{"compound": "the reaction Ru(cod)(CO)3* → Ru(cyclo[CCH2CH2CHCHCH2CH2CH])(CO)3* + H* on Ru(0001) precovered with 1.3 cod per nm²", "system": "1.59 nm² cell, cod: 1,5-cyclooctadiene", "method": "optB88-vdW//rev-vdW-DF2", "remark": "the same calculation in rev-vdW-DF2 missed its lab check on clean surfaces' barriers; an adsorbed state may be short-lived; only an estimate, as no saddle converged", "activation barrier from the adsorbed reactant [eV]": 0.76}
{"compound": "surface reaction AlClF_ads → AlCl_ads + F_ads on RuAl(110), Al/Ru termination", "method": "RPBE//rev-vdW-DF2", "activation barrier from the adsorbed reactant [eV]": 0.60}
{"compound": "the reaction CH3CH(CH3)OH* → CH3CH(CH3)O* + H* on Rh(111) precovered with 1.9 (EtCp) per nm²", "system": "1.57 nm² cell", "method": "r2SCAN+rVV10//rev-vdW-DF2", "remark": "the same calculation in rev-vdW-DF2 missed its lab check on clean surfaces' barriers; the slab's lower magnetic state isn't used", "activation barrier from the adsorbed reactant [eV]": 0.65}
{"compound": "reaction Ir(C2H4)2(Cp)* → Ir(cyclo[CCHCHCHCH])(C2H4)2* + H* on Ir(111) precovered with 1.9 (Cp) per nm²", "system": "1.61 nm² surface supercell", "method": "optB88-vdW//rev-vdW-DF2", "remark": "the same calculation in rev-vdW-DF2 missed its lab check on clean surfaces' barriers; the layer has a lower arrangement that the search missed; the barrier may be too high, as the path starts above the reactants' lowest state", "activation barrier from the adsorbed reactant [eV]": 0.54}